Simulation summary

At the OFR2 level, RbHgTlCl6 (P312) (remark: doubtful: it includes the strain energy of another functional's geometry) shows a ΔE_f of -1.08 eV/atom. At the PET-OMAD-S (machine-learned potential) level, Sc4Ge3 (I-43d) shows a ΔE_f of -0.89 eV/atom. At the rVV10 level, magnesium manganese chloride (MgMn2Cl6) (No. 12) (remark: not the ground state) shows a ΔE_f of -1.52 eV/atom. According to PBEsol, Cr3Fe (R-3m) has a ΔE_f of 0.07 eV/atom.